According to vdW-DF-cx, ZrTi3Fe4 (space group P4/mmm) (remark: doubtful) has a density of states within about 0.4 eV of the Fermi level of 0.598 states/eV per atom.
According to HISS, Ga<sub>Al</sub> in Ca-Pd-Al compound Ca<sub>2</sub>PdAl<sub>3</sub> (space group R-3m) (1 in every 12 substituted) has a density of states within about 0.4 eV of the Fermi level of 0.374 states/eV per atom.
At the vdW-DF2 level, Si<sub>Al</sub> (3-fold site) in Pd-Al compound PdAl<sub>3</sub> (space group P2<sub>1</sub>/m) (1 in every 36 substituted) shows a density of states within about 0.4 eV of the Fermi level of 0.286 states/eV per atom.
According to OFR2, W<sub>Nb</sub> in chromium tantalum niobium carbide CrTa<sub>2</sub>NbC<sub>4</sub> (space group R3m) (1 in every 4 substituted) has a density of states within about 0.4 eV of the Fermi level of 0.363 states/eV per atom, a spin polarisation near the Fermi level of 6.48 %, a net spin moment of the cell of 7.884 μB and a largest spin moment on one atom of 2.285 μB.
At the r²SCAN-L level, a neutral Mo vacancy (site 2 of 3) in Nb6Mo5Co (space group C2/m) (24-atom cell) shows a density of states within about 0.4 eV of the Fermi level of 0.778 states/eV per atom.
According to DFT-LDA, TiHfPt2Se8 (space group P2/m) has a density of states within about 0.4 eV of the Fermi level of 0.336 states/eV per atom.
At the r2SCAN meta-GGA level, Ta<sub>Y</sub> in Y-Sc-Pt compound YScPt<sub>2</sub> (space group P2<sub>1</sub>/m) (1 in every 8 substituted) shows a density of states within about 0.4 eV of the Fermi level of 0.487 states/eV per atom.
According to HSE12s, Sn substituting for In in Ag5In (space group R3m) (1 in 4) (remark: doubtful) has a density of states within about 0.4 eV of the Fermi level of 0.230 states/eV per atom.
According to SCAN+rVV10, N<sub>i</sub><sup>0</sup> in scandium titanium phosphide ScTiP (space group P4/nmm) (48 atoms/cell) has a density of states within about 0.4 eV of the Fermi level of 0.703 states/eV per atom.
According to r2SCAN meta-GGA, the La-Ir compound La<sub>3</sub>Ir<sub>2</sub> (space group R-3) has a density of states within about 0.4 eV of the Fermi level of 0.780 states/eV per atom.
At the DFT (PBEsol) level, v<sub>Al</sub><sup>0</sup> in Zr-Rh-Al compound ZrRhAl<sub>2</sub> (space group P4/mmm) (32 atoms/cell) shows a density of states within about 0.4 eV of the Fermi level of 0.607 states/eV per atom.
According to MGGAC, Sc substituting for Zr in Zr2MoB6 (space group P6/mmm) (1 in 12) has a density of states within about 0.4 eV of the Fermi level of 0.331 states/eV per atom.
At the r2SCAN meta-GGA level, H<sub>i</sub><sup>0</sup> in Fe-Pd-Sn compound FePd<sub>9</sub>Sn<sub>2</sub> (space group P4/mmm) (24 atoms/cell) shows a density of states within about 0.4 eV of the Fermi level of 0.453 states/eV per atom, a spin polarisation near the Fermi level of -19.90 %, a net spin moment of the cell of 9.39 μB and a largest spin moment on one atom of 3.567 μB.
According to HSE12s, v<sub>Au</sub><sup>0</sup> (site 2 of 7) in Au-Cu compound Au<sub>13</sub>Cu<sub>3</sub> (space group Amm2) (32 atoms/cell) has a density of states within about 0.4 eV of the Fermi level of 0.205 states/eV per atom.
According to AM05, Ag5Pd3 (space group C2/m) has a density of states within about 0.4 eV of the Fermi level of 0.421 states/eV per atom.
According to BEEF-vdW, C<sub>i</sub><sup>0</sup> in TaNb<sub>3</sub>C<sub>2</sub>N<sub>2</sub> (space group P-6m2) (32 atoms/cell) has a density of states within about 0.4 eV of the Fermi level of 0.319 states/eV per atom.
At the HSE06+D3(BJ) level, Pt<sub>Ta</sub> (site 1 of 3) in tantalum diselenide (TaSe<sub>2</sub>) (space group P-6m2) (1 in every 16 substituted) (remark: doubtful: the cells may differ in a second way, such as a distortion that only some of them made, so their differences needn't come from the stated change) shows a density of states within about 0.4 eV of the Fermi level of 0.347 states/eV per atom.
At the DFT-LDA level, Sc<sub>4</sub>Sb<sub>3</sub>Se (space group Cmmm) shows a density of states within about 0.4 eV of the Fermi level of 0.358 states/eV per atom.
At the HISS level, Fe<sub>Rh</sub> in rhodium copper germanide Rh<sub>2</sub>CuGe (space group Fm-3m) (1 in every 16 substituted) (remark: doubtful) shows a density of states within about 0.4 eV of the Fermi level of 0.205 states/eV per atom.
At the DFT (PBEsol) level, Sc<sub>Ca</sub> in Ca-In-Sn compound Ca<sub>2</sub>In<sub>8</sub>Sn (space group Cmmm) (1 in every 6 substituted) shows a density of states within about 0.4 eV of the Fermi level of 0.493 states/eV per atom.
According to r2SCAN meta-GGA, a neutral Sc vacancy (10-fold site) in Sc2BiO (space group P4/nmm) (32-atom cell) has a density of states within about 0.4 eV of the Fermi level of 0.400 states/eV per atom.
According to HSE06 hybrid DFT, Co<sub>Fe</sub> (site 1 of 2) in dhcp iron monohydride (6.25% Co doping) has a density of states within about 0.4 eV of the Fermi level of 0.185 states/eV per atom, a spin polarisation near the Fermi level of -57.58 %, a net spin moment of the cell of 44.65 μB and a largest spin moment on one atom of 2.954 μB.
According to AM05, Mg<sub>Sc</sub> in rock salt scandium monosulfide (1 in every 16 substituted) has a density of states within about 0.4 eV of the Fermi level of 0.497 states/eV per atom.
At the DFT (PBEsol) level, the Co-Pd-Pt-Mn compound Co<sub>2</sub>Pd<sub>2</sub>PtMn<sub>4</sub> (space group C2/m) shows a density of states within about 0.4 eV of the Fermi level of 1.218 states/eV per atom, a spin polarisation near the Fermi level of 21.69 %, a largest spin moment on one atom of 3.202 μB and an energy of mixing from Co2Pd3Mn4 and Co2Pt3Mn4 in the C2/m structure of -2.102 meV/atom.
According to TM, a neutral Sn-on-Ag antisite in Au2AgIn2Sn (space group P-4m2) (24-atom cell) (remark: doubtful) has a density of states within about 0.4 eV of the Fermi level of 0.331 states/eV per atom.
At the HSE06 hybrid DFT level, Sb<sub>Te</sub> (site 2 of 2) in NbWSe<sub>3</sub>Te (space group P3m1) (1 in every 6 substituted) shows a density of states within about 0.4 eV of the Fermi level of 0.469 states/eV per atom.
According to DFT (PBEsol), the lanthanum rhodium platinum silicide La<sub>2</sub>RhPt<sub>3</sub>Si<sub>4</sub> (space group P-4m2) (remark: doubtful: the average over energy may be far from the value at the Fermi level itself, and can even change the other way) has a density of states within about 0.4 eV of the Fermi level of 0.518 states/eV per atom.
At the DFT (PBEsol) level, Fe substituting for Co (site 2 of 3) in Ti2Co3Sn2 (space group R3m) (1 in 12) shows a density of states within about 0.4 eV of the Fermi level of 0.587 states/eV per atom, a spin polarisation near the Fermi level of 29.86 %, a net spin moment of the cell of 3 μB and a largest spin moment on one atom of 0.650 μB.
According to r2SCAN meta-GGA, a neutral Ir vacancy in SrTaIr2Al (space group I-4m2) (25-atom cell) has a density of states within about 0.4 eV of the Fermi level of 0.670 states/eV per atom.
According to DFT (PBEsol), N<sub>O</sub> in vanadium oxydifluoride (VOF<sub>2</sub>) (space group P2<sub>1</sub>/c) (1 in every 8 substituted) has a density of states within about 0.4 eV of the Fermi level of 0.276 states/eV per atom, a spin polarisation near the Fermi level of 86.09 %, a net spin moment of the cell of 7 μB and a largest spin moment on one atom of 0.774 μB.
According to vdW-DF-C09, Pt<sub>3</sub>TeSe<sub>3</sub>S<sub>2</sub> (space group Cm) has a density of states within about 0.4 eV of the Fermi level of 0.225 states/eV per atom.
At the vdW-DF3-opt1 level, Ba<sub>La</sub> in lanthanum bismuth sulfide La<sub>2</sub>BiS (space group R-3m) (1 in every 14 substituted) shows a density of states within about 0.4 eV of the Fermi level of 0.445 states/eV per atom.